Task: estimate the PBEsol result for a C_N center (next to 3 Hf and 3 V) in trigonal HfV3Ga2N2 (space group P3m1) (1 out of 8) (remark: doubtful).
Answer: total spin magnetic moment of the cell 0.836 μ_B

Q: What does PBEsol give for Ge substituting for Fe in FeAsO4 (space group Pmn21) (1 in 4) (remark: not the ground state)?
A: The total spin magnetic moment of the cell is 14 μ_B and the maximum spin magnetic moment on a single atom is 3.878 μ_B.

Task: estimate the r2SCAN result for a V_B^{0} center (3-fold site) in orthorhombic CsB3H8 (cesium octahydrotriborate) (space group Cmcm) (72 atoms/cell).
Answer: total spin magnetic moment of the cell 1.001 μ_B and maximum spin magnetic moment on a single atom 0.214 μ_B

Q: What does PBEsol give for a V_La^{0} center in monoclinic KLaSiSe4 (space group P2_1) (28 atoms/cell) (remark: doubtful)?
A: The total spin magnetic moment of the cell is 0.202 μ_B and the maximum spin magnetic moment on a single atom is 0.020 μ_B.

Task: estimate the r2SCAN result for a Cl_O center (site 1 of 6) in triclinic CdHg2SeO6 (space group P-1) (1 out of 24).
Answer: total spin magnetic moment of the cell 1 μ_B and maximum spin magnetic moment on a single atom 0.218 μ_B

Q: What does r2SCAN give for a Ba_La center in orthorhombic LaO2 (space group Immm) (1 out of 10) (remark: doubtful)?
A: The total spin magnetic moment of the cell is 0.689 μ_B and the maximum spin magnetic moment on a single atom is 0.053 μ_B.

Q: What does PBEsol give for a neutral Mn vacancy (site 1 of 2) in MgMn2SnO6 (space group R3) (40-atom cell)?
A: The total spin magnetic moment of the cell is 25 μ_B and the maximum spin magnetic moment on a single atom is 3.596 μ_B.

Task: estimate the PBEsol result for a Hf_Y center in trigonal La2Y2Lu2O9 (space group P-3m1) (1 out of 6) (remark: doubtful: the cell isn't fully relaxed).
Answer: total spin magnetic moment of the cell 0.882 μ_B and maximum spin magnetic moment on a single atom 0.059 μ_B